Compound & System & Method & Remark & log10 of the net turnover frequency in s⁻¹ at 150 °C, neglecting competing reactions & log10 of the net turnover frequency in s⁻¹ at 250 °C, neglecting competing reactions & log10 of the net turnover frequency in s⁻¹ at 350 °C, neglecting competing reactions & log10 of the net turnover frequency in s⁻¹ at 450 °C, neglecting competing reactions \\
\hline
bare W(110) & reaction CH3S* → CH3* + S* at a full inhibitor layer of methanethiol (bound by MeSH → CH3S* + ½ H2; 8.1 per nm²), 1.48 nm² cell & transition-state theory on r2SCAN+rVV10 & this method missed its lab check on layers' densities and losses; a higher saddle may lie on the way; other bonds change too; the product can fall back, so it assumes a further step that takes 1 s; the products may lie far above their lowest places; with estimated vibrations & -1.1 & -0.9 & -0.9 & -0.8 \\